DFT results

| Formula | Case | Functional | Remark | Breaking Ru-C bond distance at the TS [angstrom] | ν<sub>imag</sub> of the transition state (magnitude, slab frozen) [cm^-1] | Total net Bader charge of the adsorbed species in the TS geometry [e] | Zero-point energy contribution to the forward activation barrier [eV] |
|---|---|---|---|---|---|---|---|
| reaction Ru(PhEt)(chd)* → Ru(PhEt)* + chd* on Ru(10-15) precovered with 1.2 PhEt per nm² | 1.69 nm² cell, PhEt: ethylbenzene, chd: 1,3-cyclohexadiene | rev-vdW-DF2 | close to its periodic image, so may depend on the cell's size | 2.40 | 51 | -0.92 | 0.01 |